DFT results

With r2SCAN+U, we obtain for tetragonal CaNiO4Y (I4mm) a heat of formation of -2.68 eV/atom.